Simulation summary

crystal	system	method	remark	result
oxygen-doped 4H-SiC (P6_3mc) containing 1.3×10²¹ cm⁻³ of substitutional O_Si (2.78% of that sublattice)	periodic array of neutral dopants, site beside 4 C (hexagonal), at the undoped r2SCAN lattice, site symmetry m, no spin-orbit coupling	HSE06 on r²SCAN geometries	not checked against measurements; another form is close in energy, and other methods may prefer it	ratio of doped to pristine conduction band velocity where EF would lie with one electron per dopant, corrected for the array's zone folding 0.94; conduction-band unfolding weight at the nominal Fermi energy for one electron per impurity 85 %; site-projected CB weight on O (at the filling level for 1 electron/dopant) 1.1 %; projected weight of the undoped conduction band on the atom to be replaced, at the level one electron per dopant would reach 1.9 %
Zn-substituted GaP (F-43m, Ga-site dopant fraction 6.25%, dopant concentration 1.5×10²¹ cm⁻³)	periodic array of neutral dopants, at the undoped r2SCAN lattice, no spin-orbit coupling	TASK on r²SCAN geometries	not checked against measurements	v_doped/v_undoped (band velocity at the Fermi surface, supercell folding corrected) 0.98; band-unfolding weight on the Fermi surface 86 %; Zn contribution to the band at the Fermi level 5.1 %; replaced-atom character of the undoped band at the Fermi surface 1.7 %
S-substituted AlSb (F-43m, Sb-site dopant fraction 6.25%, dopant concentration 1.1×10²¹ cm⁻³)	periodic array of neutral dopants, at the undoped r2SCAN+rVV10 lattice, no spin-orbit coupling	r²SCAN	not checked against measurements; its carriers are neither clearly free nor bound	ratio of doped to pristine conduction band velocity where EF would lie with one electron per dopant, corrected for the array's zone folding 0.87; conduction-band unfolding weight at the nominal Fermi energy for one electron per impurity 56 %; site-projected CB weight on S (at the filling level for 1 electron/dopant) 8.0 %; projected weight of the undoped conduction band on the atom to be replaced, at the level one electron per dopant would reach 3.4 %
CdTe (F-43m) with Br on 6.25% of the Te sites (9.0×10²⁰ cm⁻³)	periodic array of neutral dopants, at the undoped r2SCAN+rVV10 lattice, no spin-orbit coupling	LAK on r²SCAN geometries	not checked against measurements	v_doped/v_undoped (band velocity at the Fermi surface, supercell folding corrected) 0.98; band-unfolding weight on the Fermi surface 73 %; Br contribution to the band at the Fermi level 3.9 %; replaced-atom character of the undoped band at the Fermi surface 2.8 %
Cd-substituted BAs (F-43m, B-site dopant fraction 3.12%, dopant concentration 1.1×10²¹ cm⁻³)	periodic array of neutral dopants, at the undoped r2SCAN lattice, no spin-orbit coupling	LAK on r²SCAN geometries	not checked against measurements; its carriers are neither clearly free nor bound	doped-to-pristine valence band velocity ratio with band folding removed, at the level reached by one hole per dopant 0.88; spectral weight kept by the valence band after unfolding, at the nominal EF for one hole per dopant 51 %; Cd site projection of the valence band at the Fermi level of one hole per dopant 12 %; share of the band on the replaced atom before doping, valence band, at the level that one hole per dopant would reach 1.4 %
InGaZnO4:Lu (R3m) at a doping concentration of 7.7×10²⁰ cm⁻³ (6.25% of Ga replaced)	crystal with Ga and Zn in separate layers, periodic array of neutral dopants, at the undoped r2SCAN lattice, no spin-orbit coupling	TASK on r²SCAN geometries	not checked against measurements	ratio of doped to pristine conduction band velocity where EF would lie with one electron per dopant, corrected for the array's zone folding 0.99; conduction-band unfolding weight at the nominal Fermi energy for one electron per impurity 98 %; site-projected CB weight on Lu (at the filling level for 1 electron/dopant) 0.6 %; projected weight of the undoped conduction band on the atom to be replaced, at the level one electron per dopant would reach 1.1 %
Sb_Ga-substituted α-Ga2O3 (R-3c) at an Sb fraction of 1.56% on the Ga site, 6.5×10²⁰ cm⁻³	periodic array of neutral dopants, at the undoped r2SCAN lattice, no spin-orbit coupling	LAK on r²SCAN geometries	not checked against measurements	ratio of doped to pristine conduction band velocity where EF would lie with one electron per dopant, corrected for the array's zone folding 0.95; conduction-band unfolding weight at the nominal Fermi energy for one electron per impurity 91 %; site-projected CB weight on Sb (at the filling level for 1 electron/dopant) 1.4 %; projected weight of the undoped conduction band on the atom to be replaced, at the level one electron per dopant would reach 0.9 %
Sb-substituted InAs (F-43m, As-site dopant fraction 6.25%, dopant concentration 1.1×10²¹ cm⁻³)	periodic array of neutral dopants, at the undoped r2SCAN+rVV10 lattice, no spin-orbit coupling	TASK on r²SCAN geometries	not checked against measurements	ratio of doped to pristine conduction band velocity where EF would lie with one electron per dopant, corrected for the array's zone folding 1; conduction-band unfolding weight at the nominal Fermi energy for one electron per impurity 97 %; site-projected CB weight on Sb (at the filling level for 1 electron/dopant) 2.8 %; projected weight of the undoped conduction band on the atom to be replaced, at the level one electron per dopant would reach 3.1 %